{"compound": "the reaction (CH3)2NNH2* → N(CH3)2* + NH2* on Ru(0001) precovered with 1.3 dmbd per nm²", "system": "1.59 nm² cell, dmbd: 2,3-dimethylbutadiene", "method": "r2SCAN+rVV10//rev-vdW-DF2", "remark": "the same calculation in rev-vdW-DF2 missed its lab check on clean surfaces' barriers; the clean surface's cell may differ in width", "change in transition-state energy from the clean surface, with both energies relative to the gas [eV]": 0.35}
{"compound": "reaction Rh(acac)(CO)2* → Rh(acac)(CO)* + CO* on Rh(211) precovered with 1.7 acac per nm²", "system": "1.78 nm² cell, acac: acetylacetonate", "method": "r2SCAN+rVV10//rev-vdW-DF2", "remark": "the same calculation in rev-vdW-DF2 missed its lab check on clean surfaces' barriers; the slab's lower magnetic state isn't used; it binds differently on the clean surface", "change in transition-state energy from the clean surface, with both energies relative to the gas [eV]": 1.41}